Computed values

r2SCAN+rVV10 predicts that GeSnSiC3 (space group P1) (remark: doubtful: it includes the strain energy of another functional's geometry) has a mixing energy relative to GeSi₂C₃ and GeSn₂C₃ in the Cm structure of 67.36 meV per atom.